First-principles data

Crystal; Space group; System; Theory; Remark; Result
Fe3Ge; Fm-3m; Na substituting for Fe (next to 4 Fe and 4 Ge), 1 in 24; rVV10; -; "mean density of states in a window of roughly ±0.4 eV centred on EF 0.890 states/eV per atom; spin polarization around the Fermi energy -21.36 %; total spin moment ms of the cell 45.27 Bohr magnetons; maximum site-projected spin moment 2.518 Bohr magnetons"
monoclinic AlNbO₄; -; (0 0 1) surface plane, 12.3 Å thick film; r²SCAN; -; "mean nearest-neighbor separation 1.859 Å; distance between the top and bottom atomic planes of the slab 10.78 Å; minimum nearest-neighbour distance 1.788 Å"
PtCuAl4; C2/m; (001) surface, 21.1 Å film; r²SCAN; -; mean density of states in a window of roughly ±0.2 eV centred on EF 0.351 states/eV per atom
Cu₃Si; -; thin (0001)-oriented layer, approx. thickness 8 Å, Au instead of the outermost Cu; r2SCAN-L; doubtful; work function 4.88 eV
GaAl₄PAs₄; Imm2; (1 0 0) surface plane, 8.0 Å thick film; r²SCAN; -; calculated E_gap 1.59 eV
AlGaN2; P3m1; Zn substituting for Ga, 1 in 9; r²SCAN; -; "unit-cell parameter a 3.142 Å; c-axis lattice parameter 5.122 Å; average distance from the impurity site to the 4 nearest atoms 2.005 Å; change in average atomic volume 0.288 %"
ScSe₂; C2/m; (0 0 1) surface plane, 20.9 Å thick film; BLYP; -; calculated direct band gap 0.996 eV
SrCa2Zn2; P4/mbm; Cd substituting for Zn, 1 in 12; HSE; -; mean density of states in a window of roughly ±0.4 eV centred on EF 0.614 states/eV per atom
Rh₇Pd; Fm-3m; Li at the Pd position (LiPd), on 1 of 4 sublattice sites; r²SCAN; -; mean density of states in a window of roughly ±0.4 eV centred on EF 1.389 states/eV per atom
TaWS₂Se₂; -; freestanding sheet; DFT-LDA; doubtful; work function 5.95 eV
Ir2Pt; P-3m1; -; r²SCAN; -; mean density of states in a window of roughly ±0.4 eV centred on EF 1.119 states/eV per atom
Sr2FeNbO6; Fm-3m; Ni substituting for Fe, 1 in 4; r2SCAN+rVV10; not the ground state; substitution energy 1.68 eV
InAl5; P4/mmm; Zn substituting for Al (site 1 of 3), 1 in 20; r²SCAN; doubtful: the k-mesh, or the interpolation on it, may be too coarse; substitution energy 0.16 eV
La₂OS₂; Ibam; -; GW (G0W0 from r2SCAN); -; "calculated maximum gap around the Fermi energy 2.007 eV; calculated HOMO-LUMO gap 2.007 eV"
VCo₅; Cmmm; -; GGA-PBEsol; doubtful; "mean density of states in a window of roughly ±0.2 eV centred on EF 1.153 states/eV per atom; spin polarization around the Fermi energy -43.15 %; maximum site-projected spin moment 1.319 Bohr magnetons"
CsVS₂; C2/c; (0 0 1) surface plane, 10.3 Å thick film; r2SCAN+SOC; -; surface energy 0.54 J m-2
purple plague (AuAl₂); -; Sn at the Al position (SnAl), on 1 of 16 sublattice sites; rMGGAC; -; mean density of states in a window of roughly ±0.4 eV centred on EF 0.267 states/eV per atom
MnFe3B4; Pmm2; neutral Mn-on-Fe antisite (site 2 of 3), 32-atom cell; r²SCAN; -; "mean density of states in a window of roughly ±0.4 eV centred on EF 0.403 states/eV per atom; spin polarization around the Fermi energy -29.85 %; total spin moment ms of the cell 33.51 Bohr magnetons; maximum site-projected spin moment 2.511 Bohr magnetons"
SrGeO₃; Pm-3m; Zr at the Sr position (ZrSr), on 1 of 8 sublattice sites; r²SCAN; -; substitution energy 2.02 eV
Ta2NbP3; R32; (10-10) surface, 6.6 Å film; PET-OMAD-S (machine-learned potential); -; surface energy 2.51 J m-2
Nb2RhS6; -; neutral Rh vacancy in a sheet, 45-atom cell, from the pure elements; mBEEF; doubtful: it includes the strain energy of another functional's geometry; energy of formation 3.11 eV
In2GaAs2Sb; I-4m2; -; HSE; doubtful: the gap is so narrow that the bands may be inverted; harmonic average of the effective mass of holes over crystal directions 0.047 mₑ
Ca₂CdI₆; C2/m; freestanding sheet, 3-layer slab; TASK; -; valence band maximum below the vacuum level 7.13 eV
Fe2MnSnN; P4/mmm; Co substituting for Fe, 1 in 12; r²SCAN; -; "mean density of states in a window of roughly ±0.4 eV centred on EF 0.668 states/eV per atom; spin polarization around the Fermi energy -50.61 %; total spin moment ms of the cell 46.62 Bohr magnetons; maximum site-projected spin moment 3.195 Bohr magnetons"